Calculated properties

Task: estimate the r2SCAN molecular dynamics result for the recoil ejection of Mo from the surface of (100)-oriented molybdenum with 10.1 × 10¹⁴ nitrogen atoms/cm² added to its bare surface (kick along the outward normal to the Mo atom, which has 9 Mo-Mo and 4 Mo-N bonds to the surface and lies 0.25 Å below the highest atom, 0.79 nm² cell at 0 K, one trajectory after a recoil of 7.634 eV).
Answer: potential energy change ΔV at 14.73 fs along the trajectory 1.18 eV, potential energy change ΔV at 27.81 fs along the trajectory 2.47 eV, potential energy change ΔV at 47.46 fs along the trajectory 4.34 eV, potential energy change ΔV at 69.92 fs along the trajectory 5.43 eV, potential energy change ΔV at 97.99 fs along the trajectory 5.93 eV and potential energy change ΔV at 131.67 fs along the trajectory 6.48 eV

Task: estimate the r2SCAN molecular dynamics result for the recoil ejection of Hf from the surface of fluorine-modified monoclinic HfO2(-111) (formerly bare, O substituted by 2 F, 3.1 per nm²) (kick along the outward normal to the Hf atom, which has 4 Hf-O and 3 Hf-F bonds to the surface and lies 1.78 Å below the highest atom, 1.31 nm² cell at 0 K, one trajectory after a recoil of 23.71 eV).
Answer: potential energy change ΔV at 10.21 fs along the trajectory 1.85 eV, potential energy change ΔV at 21.79 fs along the trajectory 4.85 eV, potential energy change ΔV at 34.71 fs along the trajectory 7.18 eV, potential energy change ΔV at 46.87 fs along the trajectory 9.44 eV, potential energy change ΔV at 63.83 fs along the trajectory 12.14 eV and potential energy change ΔV at 85.08 fs along the trajectory 13.50 eV

Q: What does r2SCAN molecular dynamics give for one impact of a neutral 25 eV Ar atom on Br-Si(100)(2×1) with one Si-Br bond on each dimer atom (incident along the normal, aimed at a point 0.1 Å from the middle of the widest gap between the top atoms, on a line that passes 1.90 Å from Si 1.2 Å below the top and 0.15 Å from Si 2.5 Å below the top, slab at 0 K, depths below the host's highest atom, negative above it) (remark: one trajectory, not a mean)?
A: The potential energy change ΔV at 568 fs along the trajectory is 13.56 eV.

Task: estimate the r2SCAN molecular dynamics result for the recoil ejection of W from the surface of (110)-oriented tungsten with 3.5 × 10¹⁴ oxygen atoms/cm² added to its bare surface (kick along the outward normal to the W atom, which has 10 W-W and 1 W-O bonds to the surface and lies 1.15 Å below the highest atom, 0.85 nm² cell at 0 K, one trajectory after a recoil of 12.17 eV).
Answer: potential energy change ΔV at 15.54 fs along the trajectory 1.29 eV, potential energy change ΔV at 32.35 fs along the trajectory 3.03 eV, potential energy change ΔV at 47.31 fs along the trajectory 4.65 eV, potential energy change ΔV at 68.31 fs along the trajectory 6.07 eV, potential energy change ΔV at 89.31 fs along the trajectory 7.65 eV and potential energy change ΔV at 116.31 fs along the trajectory 9.40 eV